Computed values

According to r2SCAN+rVV10, N2H4 adsorbed on fluorinated monoclinic HfO2(-111), with 18.3 F per nm² (coverage 0.76 per nm², intact) (remark: the surface is metastable, as it has a lower form; a bond of the surface opens) has a length of the shortest adsorbate-to-surface N-Hf bond of 2.42 Å, a smallest H-acceptor separation among adsorbate-donated N-H···F hydrogen bonds of 1.73 Å, a maximum adsorption-induced N–N bond length change of 0.019 Å and a maximum adsorption-induced N–H bond length change of 0.011 Å.